Simulation summary

According to HSE06//r²SCAN+rVV10, Ge(111):Cl with one Cl on every top-layer Ge atom, plus 4.8 adsorbed Cl per nm² (1.25 nm² cell) (remark: a rebuilt layer, which a real surface needn't reach; r2SCAN+rVV10 missed its lab check on level shifts) has a valence band maximum of the slab's upper half relative to vacuum of -6.66 eV and a conduction band edge of the slab's upper half on the absolute (vacuum) scale of -5.48 eV.

According to HSE06//r²SCAN+rVV10, initially bare Cu2O(111) with 7.3 O per nm² removed and 2 Cl put in place of each (1.24 nm² cell) (remark: a rebuilt layer, which a real surface needn't reach) has a valence band maximum of the slab's upper half relative to vacuum of -6.79 eV and a conduction band edge of the slab's upper half on the absolute (vacuum) scale of -5.46 eV.

At the r²SCAN+rVV10 level, Cl/GaN(10-10) with 2.0 Cl atoms nm⁻² adsorbed on the originally clean surface (0.99 nm² cell) shows a valence band maximum of the slab's upper half relative to vacuum of -6.88 eV and a conduction band edge of the slab's upper half on the absolute (vacuum) scale of -5.78 eV.

According to HSE06//r²SCAN+rVV10, the clean SrO-terminated tetragonal SrTiO3(001) surface after substitution of 7.4 O nm⁻² by 2 F each (1.21 nm² cell) (remark: a rebuilt layer, which a real surface needn't reach) has a valence band maximum of the slab's upper half relative to vacuum of -7.21 eV and a conduction band edge of the slab's upper half on the absolute (vacuum) scale of -3.46 eV.

At the r²SCAN+rVV10 level, restructured a-SiO2 terminated by free OH after adsorption of 5.5 HCl molecules per nm² (1.45 nm² cell) (remark: a rebuilt layer, which a real surface needn't reach; one patch of a glass that a learned potential made) shows a valence band maximum of the slab's upper half relative to vacuum of -8.10 eV and a conduction band edge of the slab's upper half on the absolute (vacuum) scale of -2.57 eV.

According to HSE06//r²SCAN+rVV10, a rearranged form of bare monoclinic ZrO2(001), after replacing 0.9 O per nm² by S (1.07 nm² cell) has a valence band maximum of the slab's upper half relative to vacuum of -7.56 eV and a conduction band edge of the slab's upper half on the absolute (vacuum) scale of -3.35 eV.

At the r²SCAN+rVV10 level, Si(111):F with one F on every top-layer Si atom, plus 5.2 adsorbed F per nm² (1.15 nm² cell) (remark: a rebuilt layer, which a real surface needn't reach; this method missed its lab check on level shifts) shows a valence band maximum of the slab's upper half relative to vacuum of -6.84 eV and a conduction band edge of the slab's upper half on the absolute (vacuum) scale of -5.35 eV.